Experimentally, Cu2CdSiTe4 (I-42m) has a = 6.073 Å (tetragonal) and a density of 5.8811 g/cm³ (tetragonal, calculated from X-ray cell). When stannite Cu2CdSiTe4 (I-42m) is calculated with PBEsol, the length of lattice vector a is 6.103 angstrom, the length of lattice vector c is 11.79 angstrom, the density ρ is 5.884 g/cm^3 and the average nearest-neighbor distance ⟨d_NN⟩ is 2.584 angstrom. We ran PBE+D3(BJ) on SbGaSe2Te (Cm) (+2.4% uniaxial strain parallel to [001]) and found that its length of lattice vector a is 18.56 angstrom, its lattice constant b is 3.919 angstrom, its length of lattice vector c is 7.081 angstrom, its density ρ is 6.200 g/cm^3, its average nearest-neighbor distance ⟨d_NN⟩ is 2.724 angstrom and its minimum first-shell coordination distance d_min of Ga is 2.612 angstrom.